Crystal; Symmetry; Case; Functional; Result
BiZr; P4/nmm; neutral interstitial Bi (Biᵢ), calculated in a cell of 32 atoms; EV93; near-Fermi-level density of states (DOS, window half-width ≈ 0.4 eV) 0.642 states/eV per atom
CoPt₄; -; thin (10-11)-oriented layer, ~7 Å thick ({733} of the parent cubic lattice), outermost Pt replaced by Pd; r2SCAN; workfunction 5.2 eV